Relaxed structures from a DFT study of an As vacancy near the interface of pseudomorphic Al0.25Ga0.75As on GaAs(001)

They can include metastable forms and reference structures, such as a clean host or a free molecule. Learned potentials proposed many of the starting structures, and made any amorphous part.

A periodic cell (Al12As95Ga84, charge +1), relaxed in r2SCAN:
191
Lattice="11.3359 0 0 0 11.3359 0 0 0 34.0223" pbc="T T T"
As 1.411 1.439 0.716
As 7.078 1.433 0.705
As 4.248 4.272 0.709
As 9.917 4.274 0.707
As 1.41 7.101 0.705
As 7.079 7.103 0.712
As 4.251 9.94 0.707
As 9.915 9.941 0.71
Ga 2.835 0.022 2.125
Ga 8.496 0.024 2.124
Ga 5.667 2.856 2.121
Ga 11.332 2.867 2.13
Ga 2.831 5.693 2.124
Ga 8.504 5.693 2.126
Ga 5.667 8.529 2.128
Ga 11.335 8.524 2.122
As 4.253 1.443 3.549
As 9.915 1.444 3.544
As 7.083 4.276 3.543
As 4.245 7.114 3.546
As 1.414 9.943 3.544
As 1.407 4.296 3.558
As 9.918 7.116 3.551
As 7.08 9.95 3.556
Ga 2.825 2.862 4.946
Ga 5.671 5.701 4.948
Ga 5.666 0.034 4.974
Ga 11.331 0.025 4.953
Ga 8.504 2.868 4.955
Ga 0.001 5.724 4.984
Ga 2.833 8.535 4.961
Ga 8.506 8.537 4.964
As 1.414 1.441 6.37
As 7.106 1.444 6.393
As 4.241 4.285 6.361
As 9.919 4.284 6.382
As 7.082 7.12 6.374
As 1.401 7.173 6.423
As 4.237 9.954 6.393
As 9.924 9.956 6.394
Ga 2.782 0.005 7.805
Ga 8.53 0.028 7.825
Ga 11.311 2.827 7.777
Ga 5.679 2.885 7.758
Ga 2.845 5.728 7.764
Ga 8.506 5.713 7.782
Ga 5.666 8.535 7.785
Ga 0.007 8.623 7.884
As 4.273 1.402 9.181
As 1.377 4.298 9.172
As 7.066 4.303 9.187
As 4.232 7.138 9.209
As 9.927 7.12 9.215
As 7.087 9.943 9.212
As 9.946 1.449 9.266
As 1.363 10.11 9.38
Ga 3.078 3.106 10.362
Ga 5.706 0.032 10.643
Ga 8.482 2.886 10.579
Ga 5.682 5.735 10.602
Ga 11.31 5.689 10.644
Ga 2.78 8.539 10.609
Ga 8.533 8.553 10.62
Ga 0.073 0.366 10.988
As 7.13 1.42 12.036
As 9.944 4.198 12.021
As 1.418 7.083 12.037
As 7.129 7.093 12.032
As 4.271 9.9 12.007
As 9.951 9.973 12.048
As 4.288 4.288 12.062
Ga 0.058 2.456 13.094
Ga 5.703 2.807 13.429
Ga 11.309 8.483 13.427
Ga 2.778 5.626 13.469
Ga 8.526 5.625 13.451
Ga 5.674 8.449 13.47
Ga 8.489 11.287 13.489
Ga 3.025 11.103 13.672
As 1.35 4.054 14.69
As 9.943 1.388 14.818
As 4.266 1.431 14.875
As 7.085 4.232 14.859
As 4.232 7.038 14.858
As 9.922 7.055 14.855
As 1.376 9.868 14.897
As 7.067 9.874 14.88
Ga -0.001 5.55 16.185
Ga 2.783 2.826 16.26
Ga 8.524 2.812 16.253
Ga 5.661 5.638 16.286
Ga 2.841 8.442 16.309
Ga 8.501 8.461 16.293
Ga 5.674 11.29 16.306
Ga 11.31 11.334 16.295
As 1.394 6.994 17.647
As 1.413 1.39 17.697
As 7.098 1.393 17.677
As 4.234 4.216 17.675
As 9.924 4.218 17.68
As 7.077 7.051 17.697
As 4.241 9.889 17.704
As 9.916 9.887 17.693
Ga 5.662 2.804 19.098
Ga 11.333 2.807 19.116
Ga 2.829 5.633 19.108
Ga 8.502 5.636 19.109
Ga 11.332 8.444 19.088
Ga 5.667 8.472 19.123
Ga 2.824 11.309 19.123
Ga 8.5 11.305 19.116
As 4.247 1.394 20.525
As 9.911 1.395 20.529
As 1.414 4.224 20.531
As 7.08 4.219 20.518
As 4.238 7.058 20.525
As 9.912 7.057 20.526
As 1.408 9.871 20.514
As 7.083 9.893 20.532
Al 5.665 5.644 21.939
Al 11.333 5.646 21.946
Al 5.665 11.316 21.947
Al 11.332 11.304 21.935
Ga 2.833 2.812 21.959
Ga 8.495 2.812 21.958
Ga 2.829 8.477 21.958
Ga 8.501 8.479 21.959
As 1.407 1.388 23.358
As 7.074 1.395 23.368
As 4.252 4.238 23.365
As 9.916 4.237 23.364
As 1.406 7.062 23.368
As 7.075 7.061 23.362
As 4.248 9.905 23.364
As 9.919 9.905 23.366
Ga 5.665 2.821 24.792
Ga 11.332 2.816 24.785
Ga 2.832 5.654 24.791
Ga 8.498 5.654 24.79
Ga 5.665 8.488 24.788
Ga 11.333 8.488 24.792
Ga 2.83 11.321 24.789
Ga 8.499 11.322 24.791
As 4.243 1.409 26.209
As 9.913 1.409 26.208
As 1.412 4.238 26.206
As 7.081 4.241 26.21
As 4.244 7.077 26.209
As 9.911 7.077 26.209
As 1.413 9.908 26.21
As 7.08 9.908 26.208
Ga 2.83 2.829 27.634
Ga 8.5 2.83 27.635
Al 5.665 5.664 27.623
Al 11.334 5.662 27.622
Ga 2.832 8.498 27.636
Ga 8.499 8.498 27.635
Al 5.665 11.331 27.623
Al 11.333 11.332 27.623
As 1.407 1.413 29.048
As 7.076 1.413 29.048
As 4.25 4.255 29.047
As 9.918 4.255 29.048
As 1.408 7.081 29.048
As 7.075 7.081 29.048
As 4.25 9.924 29.048
As 9.918 9.924 29.048
Ga 2.831 0.005 30.469
Ga 8.5 0.005 30.469
Ga 5.665 2.84 30.468
Ga 11.333 2.839 30.468
Ga 2.832 5.673 30.468
Ga 8.499 5.673 30.468
Ga 5.665 8.507 30.468
Ga 11.333 8.508 30.469
As 4.245 1.428 31.891
As 9.914 1.427 31.892
As 1.413 4.259 31.891
As 7.08 4.261 31.892
As 4.246 7.095 31.892
As 9.913 7.096 31.891
As 1.412 9.93 31.894
As 7.081 9.927 31.891
Al 5.666 0.014 33.302
Al 11.334 0.017 33.309
Ga 2.832 2.849 33.311
Ga 8.5 2.849 33.31
Al 5.667 5.684 33.306
Al 11.334 5.683 33.302
Ga 2.832 8.517 33.31
Ga 8.5 8.517 33.311

A periodic cell (Al12As95Ga84, charge -2, net moment 1 μB), relaxed in r2SCAN:
191
Lattice="11.3359 0 0 0 11.3359 0 0 0 34.0223" pbc="T T T"
As 1.437 1.391 0.711
As 7.103 1.394 0.716
As 4.276 4.234 0.716
As 9.944 4.233 0.714
As 1.434 7.062 0.716
As 7.103 7.061 0.714
As 4.275 9.902 0.714
As 9.943 9.901 0.716
Ga 0.025 2.809 2.14
Ga 5.69 2.812 2.149
Ga 2.856 5.646 2.147
Ga 8.524 5.646 2.145
Ga 0.022 8.48 2.149
Ga 5.69 8.481 2.144
Ga 2.857 11.314 2.146
Ga 8.524 11.315 2.147
As 4.276 1.392 3.559
As 9.95 1.391 3.554
As 1.443 4.221 3.554
As 7.113 4.227 3.559
As 4.277 7.062 3.556
As 9.945 7.056 3.559
As 1.442 9.896 3.558
As 7.107 9.895 3.556
Ga 2.858 2.806 4.992
Ga 8.539 2.808 4.986
Ga 0.027 5.632 4.987
Ga 5.692 5.643 4.986
Ga 2.86 8.477 4.99
Ga 8.527 8.478 4.986
Ga 0.029 11.312 4.993
Ga 5.693 11.31 4.991
As 1.441 1.393 6.405
As 7.129 1.386 6.388
As 4.282 4.222 6.394
As 9.957 4.213 6.409
As 1.448 7.042 6.388
As 7.113 7.058 6.393
As 4.27 9.901 6.401
As 9.948 9.889 6.394
Ga 5.71 2.802 7.815
Ga 2.86 5.629 7.837
Ga 8.533 5.637 7.823
Ga 0.033 8.461 7.815
Ga 5.692 8.478 7.822
Ga 8.542 11.31 7.837
Ga 0.036 2.799 7.867
Ga 2.853 11.318 7.852
As 4.312 1.394 9.224
As 7.123 4.219 9.231
As 9.952 7.047 9.232
As 4.278 7.059 9.225
As 1.441 9.859 9.225
As 7.112 9.892 9.225
As 9.976 1.353 9.275
As 1.482 4.195 9.275
Ga 5.71 5.66 10.649
Ga 8.511 8.46 10.649
Ga 2.948 2.79 10.744
Ga 8.527 2.783 10.666
Ga 0.052 5.643 10.666
Ga 2.915 8.519 10.682
Ga 0.044 11.222 10.745
Ga 5.651 11.255 10.682
Ga 1.443 1.392 12.037
As 7.065 1.405 12.06
As 9.961 4.21 12.068
As 4.327 4.276 12.076
As 1.429 7.104 12.06
As 7.081 7.089 12.062
As 9.895 9.844 12.077
As 4.109 10.062 12.131
Ga 5.592 8.579 13.408
Ga 2.847 5.676 13.454
Ga 8.51 5.66 13.479
Ga 8.494 11.323 13.454
Ga 0.025 2.808 13.568
Ga 5.621 2.774 13.551
Ga 0.06 8.549 13.551
As 4.053 1.296 14.685
As 1.541 10.116 14.684
As 9.898 1.39 14.916
As 7.084 4.246 14.879
As 1.446 4.271 14.916
As 4.239 7.121 14.871
As 9.923 7.087 14.878
As 7.05 9.93 14.87
Ga 5.564 0.08 16.176
Ga 2.908 2.785 16.231
Ga 2.753 8.606 16.18
Ga 0.05 11.262 16.227
Ga 8.481 2.835 16.307
Ga -0.001 5.689 16.303
Ga 5.655 5.685 16.268
Ga 8.485 8.515 16.272
As 1.414 1.416 17.67
As 7.039 1.404 17.683
As 9.925 4.249 17.71
As 4.248 4.258 17.694
As 1.427 7.127 17.683
As 7.077 7.089 17.7
As 4.238 9.936 17.659
As 9.916 9.925 17.694
Ga 2.828 0.006 19.078
Ga 8.483 0.003 19.084
Ga 0.015 2.819 19.096
Ga 5.661 2.843 19.101
Ga 2.83 5.687 19.085
Ga 8.498 5.671 19.106
Ga 5.646 8.524 19.078
Ga 11.327 8.508 19.101
As 4.243 1.418 20.532
As 9.911 1.415 20.526
As 7.086 4.25 20.539
As 1.42 4.256 20.526
As 4.249 7.095 20.529
As 9.918 7.087 20.539
As 1.418 9.925 20.532
As 7.077 9.919 20.529
Al 5.664 0.003 21.935
Al 11.332 0 21.934
Ga 2.834 2.838 21.941
Ga 8.505 2.832 21.945
Al 0.002 5.665 21.938
Al 5.666 5.673 21.935
Ga 2.831 8.506 21.942
Ga 8.496 8.504 21.942
As 1.414 1.413 23.368
As 7.084 1.41 23.371
As 4.258 4.254 23.37
As 9.927 4.25 23.373
As 1.417 7.079 23.371
As 7.083 7.08 23.372
As 4.256 9.921 23.371
As 9.924 9.92 23.37
Ga 0.005 2.829 24.787
Ga 5.672 2.832 24.784
Ga 2.838 5.665 24.786
Ga 8.506 5.664 24.785
Ga 0.003 8.498 24.784
Ga 5.67 8.5 24.786
Ga 2.835 11.334 24.783
Ga 8.505 11.332 24.786
As 4.256 1.412 26.215
As 9.925 1.41 26.216
As 1.426 4.243 26.216
As 7.093 4.243 26.216
As 4.257 7.08 26.216
As 9.925 7.079 26.216
As 1.424 9.912 26.215
As 7.092 9.911 26.216
Ga 2.843 2.826 27.636
Ga 8.511 2.826 27.636
Al 0.008 5.66 27.626
Al 5.676 5.661 27.626
Ga 2.842 8.495 27.635
Ga 8.51 8.494 27.636
Al 0.008 11.328 27.627
Al 5.675 11.329 27.626
As 1.425 1.402 29.054
As 7.093 1.402 29.053
As 4.267 4.244 29.054
As 9.935 4.243 29.054
As 1.425 7.07 29.053
As 7.093 7.07 29.055
As 4.266 9.912 29.054
As 9.934 9.911 29.054
Ga 0.013 2.821 30.477
Ga 5.681 2.822 30.476
Ga 2.847 5.656 30.476
Ga 8.515 5.655 30.477
Ga 0.013 8.489 30.476
Ga 5.681 8.49 30.477
Ga 2.847 11.323 30.477
Ga 8.514 11.323 30.476
As 4.267 1.402 31.897
As 9.934 1.401 31.898
As 1.435 4.235 31.898
As 7.102 4.234 31.898
As 4.266 7.07 31.898
As 9.935 7.07 31.898
As 1.434 9.901 31.898
As 7.102 9.902 31.898
Ga 2.853 2.817 33.326
Ga 8.519 2.817 33.327
Al 0.018 5.651 33.317
Al 5.685 5.651 33.317
Ga 2.851 8.485 33.327
Ga 8.52 8.485 33.327
Al 0.017 11.317 33.316
Al 5.686 11.32 33.317

A periodic cell (Al12As95Ga84, charge +3), relaxed in HSE06:
191
Lattice="11.3359 0 0 0 11.3359 0 0 0 34.0223" pbc="T T T"
As 1.414 1.415 0.675
As 7.082 1.415 0.676
As 4.254 4.255 0.679
As 9.921 4.254 0.678
As 1.414 7.083 0.676
As 7.082 7.083 0.678
As 4.253 9.922 0.678
As 9.92 9.921 0.679
Ga 2.833 0.001 2.074
Ga 8.497 -0.001 2.076
Ga 0 2.834 2.074
Ga 5.672 2.836 2.076
Ga 2.835 5.673 2.076
Ga 8.501 5.669 2.077
Ga 5.668 8.502 2.077
Ga 11.334 8.498 2.076
As 4.253 1.417 3.501
As 9.916 1.418 3.501
As 1.416 4.255 3.501
As 7.085 4.254 3.508
As 4.253 7.086 3.508
As 9.916 7.085 3.508
As 1.417 9.917 3.501
As 7.084 9.917 3.508
Ga 2.845 2.846 4.886
Ga 8.508 2.839 4.896
Ga 5.673 5.675 4.905
Ga 11.331 5.662 4.896
Ga 2.838 8.509 4.896
Ga 8.495 8.497 4.905
Ga 5.661 11.332 4.896
Ga 11.324 11.325 4.886
As 1.417 1.418 6.299
As 7.084 1.417 6.322
As 4.253 4.254 6.337
As 9.916 4.255 6.341
As 1.417 7.085 6.322
As 7.085 7.085 6.348
As 4.253 9.917 6.341
As 9.916 9.917 6.337
Ga 2.818 0.015 7.69
Ga 0.014 2.82 7.69
Ga 5.695 2.851 7.718
Ga 2.85 5.696 7.718
Ga 8.501 5.669 7.744
Ga 5.668 8.502 7.744
Ga 11.319 8.475 7.718
Ga 8.473 11.32 7.718
As 4.274 1.378 9.151
As 9.895 1.457 9.15
As 1.377 4.275 9.151
As 7.088 4.253 9.184
As 4.252 7.089 9.184
As 9.917 7.081 9.184
As 1.456 9.896 9.15
As 7.08 9.918 9.184
Ga 3.136 3.137 10.3
Ga 11.031 11.033 10.298
Ga 5.7 0.009 10.608
Ga 8.469 2.826 10.608
Ga 0.008 5.701 10.608
Ga 5.688 5.689 10.587
Ga 2.825 8.47 10.608
Ga 8.481 8.482 10.587
As 7.085 1.417 12.036
As 9.897 4.273 11.998
As 1.417 7.085 12.036
As 7.084 7.085 12.034
As 4.272 9.898 11.998
As 4.276 4.277 12.074
As 9.893 9.894 12.074
Ga 8.465 0.004 13.462
Ga 5.704 2.831 13.461
Ga 2.83 5.705 13.462
Ga 8.482 5.688 13.48
Ga 0.003 8.466 13.461
Ga 5.686 8.483 13.48
Ga 11.038 3.132 13.775
Ga 3.131 11.039 13.775
As 9.893 1.371 14.917
As 4.276 1.464 14.917
As 1.463 4.276 14.917
As 7.083 4.255 14.889
As 4.254 7.084 14.889
As 9.915 7.087 14.889
As 1.371 9.893 14.917
As 7.086 9.915 14.889
Ga 5.669 5.669 16.327
Ga 11.322 5.693 16.35
Ga 8.5 8.501 16.33
Ga 0.011 0.011 16.381
Ga 2.823 2.823 16.383
Ga 8.476 2.848 16.352
Ga 2.847 8.477 16.353
Ga 5.693 11.323 16.35
As 7.083 1.417 17.748
As 4.257 4.258 17.734
As 9.918 4.254 17.733
As 1.416 7.084 17.748
As 7.083 7.084 17.726
As 4.253 9.919 17.733
As 9.914 9.915 17.735
As 1.416 1.416 17.767
Ga 5.663 2.839 19.176
Ga 11.325 2.844 19.183
Ga 2.838 5.664 19.176
Ga 8.497 5.673 19.166
Ga 5.672 8.498 19.166
Ga 11.331 8.506 19.176
Ga 2.843 11.326 19.183
Ga 8.505 11.332 19.176
As 4.251 1.419 20.572
As 9.914 1.42 20.572
As 1.418 4.252 20.572
As 7.088 4.252 20.566
As 4.251 7.088 20.566
As 9.914 7.086 20.566
As 1.419 9.915 20.572
As 7.085 9.915 20.566
Al 0 0.001 21.987
Al 5.67 -0.001 21.988
Ga 2.833 2.834 22.007
Ga 8.498 2.836 22.007
Al 5.668 5.669 21.985
Al 11.334 5.671 21.988
Ga 2.835 8.499 22.007
Ga 8.501 8.502 22.004
As 1.411 1.412 23.394
As 7.079 1.412 23.394
As 4.257 4.258 23.392
As 9.924 4.258 23.392
As 1.411 7.08 23.394
As 7.079 7.08 23.392
As 4.257 9.925 23.392
As 9.924 9.925 23.391
Ga 2.834 0 24.818
Ga 8.502 0 24.817
Ga -0.001 2.835 24.817
Ga 5.667 2.835 24.817
Ga 2.834 5.668 24.817
Ga 8.501 5.669 24.817
Ga -0.001 8.503 24.817
Ga 5.668 8.502 24.817
As 4.25 1.418 26.223
As 9.918 1.418 26.223
As 1.417 4.251 26.223
As 7.085 4.251 26.223
As 4.25 7.086 26.223
As 9.918 7.087 26.223
As 1.417 9.919 26.223
As 7.085 9.919 26.223
Al 0 0.001 27.631
Al 5.668 0.001 27.631
Ga 2.833 2.835 27.643
Ga 8.501 2.835 27.643
Al -0.001 5.669 27.631
Al 5.668 5.669 27.631
Ga 2.834 8.502 27.643
Ga 8.502 8.502 27.643
As 1.412 1.413 29.046
As 7.08 1.413 29.046
As 4.255 4.256 29.046
As 9.923 4.256 29.046
As 1.412 7.081 29.046
As 7.08 7.081 29.046
As 4.255 9.924 29.046
As 9.923 9.924 29.046
Ga 2.833 0.001 30.457
Ga 8.501 0.001 30.457
Ga 0 2.834 30.457
Ga 5.668 2.835 30.457
Ga 2.834 5.669 30.457
Ga 8.502 5.669 30.457
Ga -0.001 8.502 30.457
Ga 5.668 8.503 30.457
As 4.251 1.417 31.876
As 9.919 1.417 31.876
As 1.416 4.252 31.876
As 7.084 4.252 31.877
As 4.251 7.085 31.877
As 9.919 7.085 31.877
As 1.416 9.92 31.876
As 7.084 9.92 31.877
Al 5.667 0.001 33.276
Al 11.334 -0.001 33.276
Ga 2.835 2.836 33.279
Ga 8.502 2.835 33.279
Al 0 5.668 33.276
Al 5.668 5.669 33.276
Ga 2.834 8.503 33.279
Ga 8.501 8.502 33.279

A periodic cell (Al12As95Ga84, charge +2, net moment 1 μB), relaxed in HSE06:
191
Lattice="11.3359 0 0 0 11.3359 0 0 0 34.0223" pbc="T T T"
As 1.414 1.415 0.688
As 7.082 1.415 0.685
As 4.254 4.255 0.688
As 9.921 4.255 0.687
As 1.414 7.083 0.685
As 7.082 7.083 0.689
As 4.254 9.922 0.687
As 9.921 9.922 0.688
Ga 2.834 0 2.093
Ga 8.498 -0.001 2.092
Ga -0.001 2.835 2.093
Ga 5.671 2.836 2.092
Ga 2.835 5.672 2.092
Ga 8.502 5.668 2.095
Ga 5.667 8.503 2.095
Ga 11.335 8.499 2.092
As 4.255 1.417 3.517
As 9.915 1.418 3.517
As 1.416 4.255 3.517
As 7.085 4.252 3.522
As 4.251 7.086 3.522
As 9.918 7.085 3.522
As 1.417 9.916 3.517
As 7.084 9.919 3.522
Ga 2.842 2.843 4.911
Ga 8.504 2.837 4.922
Ga 5.672 5.673 4.924
Ga 11.334 5.666 4.922
Ga 2.836 8.505 4.922
Ga 8.497 8.498 4.924
Ga 5.665 11.335 4.922
Ga 11.327 11.328 4.911
As 1.417 1.417 6.324
As 7.085 1.417 6.351
As 4.252 4.253 6.353
As 9.917 4.253 6.356
As 1.417 7.085 6.351
As 7.085 7.085 6.359
As 4.252 9.918 6.356
As 9.917 9.918 6.353
Ga 2.821 0.013 7.724
Ga 0.012 2.822 7.724
Ga 5.683 2.851 7.751
Ga 2.85 5.684 7.751
Ga 8.501 5.669 7.763
Ga 5.668 8.502 7.763
Ga 11.32 8.487 7.751
Ga 8.486 11.32 7.751
As 4.263 1.383 9.177
As 9.906 1.452 9.178
As 1.382 4.264 9.178
As 7.089 4.253 9.197
As 4.253 7.09 9.197
As 9.917 7.082 9.197
As 1.451 9.907 9.178
As 7.081 9.918 9.197
Ga 3.056 3.057 10.406
Ga 11.115 11.115 10.407
Ga 5.687 -0.001 10.624
Ga 8.482 2.836 10.624
Ga 5.686 5.687 10.601
Ga 11.334 5.688 10.624
Ga 2.835 8.483 10.624
Ga 8.484 8.484 10.601
As 7.084 1.417 12.039
As 9.932 4.238 12.02
As 1.417 7.086 12.039
As 7.084 7.085 12.046
As 4.237 9.932 12.02
As 4.276 4.277 12.077
As 9.893 9.894 12.077
Ga 8.477 0.008 13.47
Ga 5.691 2.827 13.47
Ga 2.826 5.692 13.47
Ga 8.505 5.665 13.474
Ga 0.007 8.479 13.47
Ga 5.664 8.506 13.474
Ga 11.255 2.915 13.574
Ga 2.913 11.257 13.573
As 4.252 1.448 14.889
As 9.916 1.388 14.889
As 1.447 4.253 14.889
As 7.087 4.253 14.882
As 4.252 7.088 14.882
As 9.916 7.083 14.882
As 1.387 9.917 14.889
As 7.082 9.917 14.882
Ga 0 0.001 16.34
Ga 2.833 2.834 16.343
Ga 8.497 2.845 16.319
Ga 5.669 5.67 16.312
Ga 11.325 5.672 16.316
Ga 2.844 8.498 16.318
Ga 8.499 8.5 16.315
Ga 5.671 11.326 16.316
As 1.415 1.416 17.732
As 7.083 1.416 17.716
As 4.257 4.258 17.723
As 9.921 4.25 17.72
As 1.415 7.084 17.716
As 7.083 7.084 17.718
As 4.249 9.922 17.72
As 9.914 9.915 17.723
Ga 5.669 2.836 19.15
Ga 2.835 5.67 19.15
Ga 8.5 5.67 19.147
Ga 5.669 8.501 19.147
Ga 11.334 8.5 19.15
Ga 8.499 11.335 19.15
Ga 11.333 2.836 19.155
Ga 2.835 11.334 19.155
As 4.251 1.419 20.555
As 9.914 1.419 20.555
As 1.418 4.252 20.555
As 7.088 4.25 20.554
As 4.249 7.089 20.554
As 9.917 7.085 20.554
As 1.418 9.915 20.555
As 7.084 9.918 20.554
Al 5.668 0 21.972
Al 11.335 0 21.969
Ga 2.834 2.835 21.986
Ga 8.501 2.835 21.988
Al -0.001 5.669 21.972
Al 5.668 5.669 21.969
Ga 2.834 8.502 21.988
Ga 8.501 8.502 21.986
As 1.411 1.412 23.382
As 7.079 1.412 23.384
As 4.256 4.257 23.383
As 9.924 4.257 23.384
As 1.411 7.08 23.384
As 7.079 7.08 23.383
As 4.256 9.925 23.384
As 9.923 9.925 23.383
Ga 2.833 0.001 24.806
Ga 8.502 0 24.806
Ga 0 2.834 24.806
Ga 5.667 2.835 24.806
Ga 2.834 5.668 24.806
Ga 8.501 5.669 24.806
Ga -0.001 8.503 24.806
Ga 5.668 8.502 24.806
As 4.25 1.418 26.219
As 9.918 1.418 26.218
As 1.417 4.251 26.219
As 7.085 4.251 26.219
As 4.25 7.086 26.219
As 9.918 7.086 26.219
As 1.417 9.919 26.218
As 7.085 9.919 26.219
Al -0.001 0.001 27.628
Al 5.667 0.001 27.628
Ga 2.834 2.835 27.639
Ga 8.502 2.835 27.639
Al 0 5.668 27.628
Al 5.668 5.669 27.628
Ga 2.833 8.503 27.639
Ga 8.501 8.502 27.639
As 1.412 1.413 29.046
As 7.08 1.413 29.046
As 4.255 4.256 29.046
As 9.923 4.256 29.046
As 1.412 7.081 29.046
As 7.08 7.081 29.046
As 4.255 9.924 29.046
As 9.923 9.924 29.046
Ga 2.833 0.001 30.46
Ga 8.501 0 30.461
Ga 0 2.834 30.46
Ga 5.668 2.835 30.461
Ga 2.834 5.669 30.461
Ga 8.501 5.669 30.46
Ga -0.001 8.502 30.461
Ga 5.668 8.502 30.46
As 4.25 1.417 31.882
As 9.919 1.417 31.882
As 1.416 4.251 31.882
As 7.084 4.252 31.882
As 4.251 7.085 31.882
As 9.919 7.085 31.882
As 1.416 9.92 31.882
As 7.084 9.919 31.882
Al -0.001 0 33.287
Al 5.667 0.001 33.285
Ga 2.834 2.835 33.291
Ga 8.502 2.835 33.289
Al -0.001 5.668 33.285
Al 5.668 5.669 33.286
Ga 2.834 8.503 33.289
Ga 8.501 8.502 33.291

A periodic cell (Al12As95Ga84, charge +1), relaxed in HSE06:
191
Lattice="11.3359 0 0 0 11.3359 0 0 0 34.0223" pbc="T T T"
As 1.437 1.411 0.711
As 7.099 1.41 0.701
As 4.272 4.25 0.705
As 9.94 4.253 0.703
As 1.431 7.078 0.701
As 7.101 7.079 0.708
As 4.274 9.919 0.702
As 9.94 9.917 0.705
Ga 8.523 0 2.117
Ga 0.021 2.836 2.12
Ga 5.692 2.832 2.119
Ga 2.855 5.668 2.116
Ga 8.528 5.669 2.124
Ga 0.023 8.497 2.12
Ga 5.692 8.505 2.121
Ga 2.867 11.334 2.126
As 9.942 1.415 3.54
As 7.113 4.246 3.543
As 1.442 4.253 3.545
As 4.275 7.084 3.539
As 1.443 9.916 3.54
As 7.115 9.918 3.548
As 4.296 1.408 3.555
As 9.949 7.081 3.553
Ga 2.862 2.827 4.943
Ga 5.7 5.672 4.945
Ga 0.024 11.332 4.949
Ga 5.725 0.003 4.982
Ga 8.535 2.834 4.958
Ga 0.033 5.667 4.971
Ga 2.867 8.506 4.952
Ga 8.537 8.507 4.962
As 1.44 1.416 6.367
As 7.175 1.401 6.423
As 4.285 4.242 6.36
As 9.954 4.237 6.392
As 1.442 7.108 6.391
As 7.119 7.083 6.372
As 4.284 9.921 6.38
As 9.956 9.926 6.392
Ga 0.004 2.782 7.803
Ga 5.728 2.844 7.762
Ga 2.883 5.681 7.755
Ga 8.534 5.666 7.784
Ga 0.028 8.531 7.824
Ga 5.713 8.507 7.781
Ga 2.826 11.312 7.773
Ga 8.626 0.009 7.886
As 4.298 1.376 9.169
As 7.136 4.232 9.209
As 1.399 4.276 9.18
As 4.302 7.066 9.187
As 9.941 7.088 9.211
As 7.119 9.928 9.214
As 1.448 9.947 9.265
As 10.114 1.362 9.385
Ga 3.11 3.084 10.357
Ga 8.538 2.78 10.608
Ga 0.031 5.709 10.643
Ga 5.735 5.684 10.604
Ga 2.886 8.483 10.578
Ga 8.552 8.534 10.62
Ga 5.688 11.311 10.644
Ga 0.365 0.069 10.987
As 7.081 1.42 12.038
As 9.897 4.274 12.004
As 1.418 7.134 12.037
As 7.09 7.133 12.032
As 4.194 9.947 12.021
As 9.971 9.952 12.049
As 4.288 4.292 12.064
Ga 2.451 0.058 13.091
Ga 2.804 5.707 13.429
Ga 8.479 11.309 13.427
Ga 5.623 2.778 13.47
Ga 8.446 5.676 13.469
Ga 5.622 8.528 13.451
Ga 11.284 8.49 13.491
Ga 11.088 3.039 13.686
As 4.046 1.349 14.686
As 1.385 9.945 14.819
As 9.863 1.373 14.901
As 7.035 4.232 14.86
As 1.431 4.271 14.88
As 4.23 7.087 14.861
As 9.871 7.067 14.882
As 7.051 9.924 14.858
Ga 5.543 0.002 16.184
Ga 2.824 2.783 16.263
Ga 8.438 2.841 16.312
Ga 5.636 5.662 16.288
Ga 11.289 5.676 16.31
Ga 2.808 8.526 16.254
Ga 8.458 8.502 16.294
Ga 11.333 11.311 16.3
As 6.988 1.394 17.648
As 1.387 1.415 17.701
As 4.213 4.234 17.678
As 9.885 4.241 17.707
As 1.391 7.102 17.681
As 7.049 7.079 17.7
As 4.214 9.925 17.683
As 9.883 9.917 17.696
Ga 5.63 2.829 19.112
Ga 11.305 2.826 19.128
Ga 2.8 5.663 19.101
Ga 8.469 5.668 19.127
Ga 5.633 8.504 19.112
Ga 11.303 8.502 19.121
Ga 2.804 11.334 19.121
Ga 8.439 11.334 19.09
As 4.222 1.414 20.535
As 9.869 1.407 20.517
As 1.39 4.25 20.53
As 7.054 4.241 20.529
As 4.218 7.08 20.522
As 9.892 7.082 20.536
As 1.391 9.914 20.534
As 7.053 9.915 20.529
Al 5.641 5.666 21.942
Al 5.643 11.334 21.95
Al 11.301 11.334 21.939
Ga 2.809 2.834 21.96
Ga 8.475 2.83 21.96
Al 11.313 5.666 21.95
Ga 2.809 8.496 21.959
Ga 8.477 8.503 21.96
As 1.385 1.408 23.36
As 7.06 1.407 23.369
As 9.903 4.25 23.365
As 4.236 4.253 23.366
As 1.393 7.075 23.369
As 7.058 7.075 23.363
As 4.235 9.917 23.366
As 9.903 9.92 23.367
Ga 5.652 2.833 24.791
Ga 11.319 2.832 24.791
Ga 2.819 5.666 24.793
Ga 8.485 5.666 24.789
Ga 5.652 8.499 24.791
Ga 11.32 8.5 24.792
Ga 2.814 11.334 24.786
Ga 8.486 11.334 24.793
As 4.237 1.412 26.207
As 9.907 1.413 26.211
As 1.406 4.246 26.21
As 7.074 4.247 26.21
As 4.24 7.081 26.211
As 9.906 7.08 26.209
As 1.406 9.915 26.21
As 7.074 9.914 26.211
Al 5.661 -0.001 27.622
Al 11.33 -0.001 27.623
Ga 2.827 2.832 27.634
Ga 8.496 2.833 27.635
Al 5.662 5.667 27.623
Al 11.329 5.667 27.623
Ga 2.828 8.501 27.634
Ga 8.496 8.5 27.634
As 1.411 1.408 29.046
As 7.079 1.408 29.046
As 4.254 4.251 29.045
As 9.922 4.252 29.047
As 1.411 7.077 29.046
As 7.079 7.076 29.046
As 4.254 9.92 29.046
As 9.923 9.92 29.046
Ga 8.507 -0.001 30.467
Ga 0.004 2.832 30.467
Ga 5.671 2.833 30.466
Ga 2.838 5.666 30.466
Ga 8.505 5.667 30.466
Ga 0.004 8.501 30.467
Ga 5.672 8.501 30.466
Ga 2.837 11.335 30.466
As 4.259 1.413 31.889
As 9.93 1.412 31.893
As 1.425 4.247 31.89
As 7.093 4.248 31.89
As 4.26 7.081 31.89
As 9.927 7.081 31.889
As 1.425 9.916 31.891
As 7.093 9.915 31.89
Al 0.016 0 33.306
Al 5.681 0 33.299
Ga 2.848 2.833 33.308
Ga 8.515 2.834 33.307
Al 0.013 5.667 33.299
Al 5.682 5.668 33.303
Ga 2.848 8.501 33.307
Ga 8.515 8.501 33.308
